Simulation summary

| Compound | Symmetry | System | Theory | Surface energy σ [J/m²] |
|---|---|---|---|---|
| Ag1 O8 Rh1 S2 (101) | C2/m | O termination above 3 O | r2SCAN meta-GGA | 0.53 |
| SrFe(PO4)F2 | P21/c | (010) surface, ending in O over Sr | r2SCAN+U | 0.77 |
| Pd1 Sr2 (100) | Pnma | Sr termination above Sr and Pd | r2SCAN meta-GGA | 0.48 |
| CuSeO3 | P-1 | (010) surface, ending in O over O and Cu | r2SCAN meta-GGA | 0.14 |
| Li2Pt | P6/mmm | (10-11) surface, ending in Li over Pt | r2SCAN meta-GGA | 1.07 |
| hexagonal CrSi2 (10-10) | - | a half-occupied layer of Cr termination above 2 Si | r2SCAN meta-GGA | 2.55 |
| B3 Co1 Mo3 (100) | Cmcm | B3 Co1 Mo3 termination above B3 Co1 Mo3 | r2SCAN meta-GGA | 4.05 |
| Ag2 Cd1 Se2 Si1 Te2 (100) | C2 | a half-occupied layer of Ag termination above Te | r2SCAN+rVV10 | 0.34 |
| F12 Ta2 V1 (001) | P-1 | F termination above F, F and Ta | r2SCAN+U+rVV10 | 0.14 |
| Au1 Mg4 Pd3 (10-11) | R-3m | a half-occupied layer of Au termination above Mg | r2SCAN meta-GGA | 1.34 |
| As2 Cu1 Ga3 Te2 (001) | P-4m2 | a half-occupied layer of Cu termination above Te | r2SCAN+rVV10 | 0.56 |
| Al3 Ca2 Rh1 (10-11) | P63/mmc | a half-occupied layer of Rh termination above 2 Al | r2SCAN meta-GGA | 1.23 |
| Cd1 Mg1 S2 (114) | P-4m2 | Cd1 Mg1 S2 termination above Cd1 Mg1 S2 | r2SCAN meta-GGA | 0.57 |
| Ho2 O2 Sb1 (101) | I4/mmm | a half-occupied layer of Sb termination above O | r2SCAN meta-GGA | 0.84 |
| Ge1 Mn1 O6 Sn1 (110) | P42nm | 2 O termination above O | r2SCAN+U | 1.15 |
| Ga2 Ge1 N4 Zn1 (101) | I-42m | a half-occupied layer of Zn termination above N | r2SCAN meta-GGA | 2.52 |
| AgMg2GaS4 | I-42m | (101) surface, ending in half a plane of Ag over S | r2SCAN meta-GGA | 0.66 |
| Hf1 O8 Sr1 V2 (101) | C2/m | 2 O termination above 2 O and V | r2SCAN meta-GGA | 0.56 |
| Ag2Pd(SO4)2 | P-1 | (011) surface, ending in Ag over O | r2SCAN meta-GGA | 0.23 |
| wolframite-type MnMoO4 (010) | P2/c | 2 O termination above Mn | r2SCAN+U | 0.48 |
| VAuGa | P4/nmm | (101) surface, ending in Au over V | r2SCAN meta-GGA | 1.57 |
| D023 HfAl3 (114) | - | HfAl3 termination above HfAl3 | r2SCAN meta-GGA | 1.49 |
| MgCrO4 | C2/m | (110) surface, ending in O over O and Mg | r2SCAN meta-GGA | 0.35 |
| wurtzite BeTe (10-10) | - | BeTe termination above BeTe | r2SCAN meta-GGA | 0.40 |